Calculated properties

- hexagonal PdFe (P$\bar{6}$m2): PW91 density of states within about 0.2 eV of the Fermi level 1.009 states/eV per atom, mean Fermi velocity 3.196 10⁵ m/s, spin polarisation near the Fermi level -72.92 %, largest spin moment on one atom 2.958 μB [expt.: PdFe (CuAu (L1_0) type, ordered, P4/mmm): ordered moment 2.9 μB (for Fe, extrapolated to 0 K, neutron diffraction and magnetization)]